Simulation summary

chalcopyrite AgGaS2 [I-42d], (110) surface, 8.0 Å film by DFT-LDA → calculated band gap 1.65 eV [measured: bulk AgGaS2 (chalcopyrite, I-42d): band gap = 2.7 eV (298 K)]
RuCoNi [Pmm2], (010) slab, t$_{film}$ = 5.3 Å by GGA-PBEsol → average DOS within approximately ±0.2 eV of the Fermi level 1.614 states/eV per atom, spin polarisation in the vicinity of the Fermi level -31.48 %, largest single-site spin moment (m$_{max}$) 1.535 Bohr magnetons
NiAs-type niobium(II) sulfide, (11-20) slab, t$_{film}$ = 9.8 Å by SG4 → average DOS within approximately ±0.2 eV of the Fermi level 0.771 states/eV per atom
BaCuGa$_{2}$ [Cmcm] by r2SCAN meta-GGA → average DOS within approximately ±0.2 eV of the Fermi level 0.437 states/eV per atom